First-principles data

DFT (LDA) gives ZnCoS2 in P-4m2 a volume of 16.6 Å3/atom. DFT (PBEsol) gives SrCa2Cu9 in R-3m (-1% biaxial strain in the (0001) plane) a volume of 15.8 Å3/atom. DFT (PBEsol) gives Zn6STe5 in P3m1 ((10-10) plane strained biaxially by +1.5%) a volume of 27.0 Å3/atom. SevenNet-l3i5 (machine-learned potential) gives AuAg4CuSn4 in Pm ((100) plane strained biaxially by +0.5%) a volume of 22.0 Å3/atom. DFT (r2SCAN) gives BaAgAsO4 in P-42c a volume of 21.1 Å3/atom. DFT (PBEsol) gives La2Ni2O5 in Pbam a volume of 11.6 Å3/atom. hybrid DFT (HSE06) gives Ba2ZrS2Te2 in I4/mmm (-3% uniaxial deformation along [001]) a volume of 30.9 Å3/atom. MACE-MPA-0 (machine-learned potential) predicts that RbCrVCl6 in P-31c ((0001) plane strained biaxially by +0.5%) has a volume of 29.5 Å3/atom.